Calculated properties

an ordered W0.5Mo0.5(001) slab (space group Pmmm, no. 47) (6.7 Å film) was studied in DFT-PBEsol, where its surface formation energy equals 3.42 J/m^2.
an ordered Sc0.5In0.5N(010) slab (space group C2/m, no. 12) (4.9 Å film) was studied in PET-OMat-S (machine-learned potential), where its surface formation energy equals 2.08 J/m^2.